Calculated properties

tetragonal SrPbTi2O6 [P4/mmm] by DFT (r2SCAN) → theoretical Eg 1.9 eV; vs lab value: Pb0.5Sr0.5TiO3 (alloy): optical gap = 3.55 eV (film)
tetragonal Ba5Y8Mn4O21 [I4/m] by HSE06, on the structure from r2SCAN+U, of the electrons alone, at long wavelengths → n_HSE06 2.010, birefringence Δn calculated with HSE06 0.019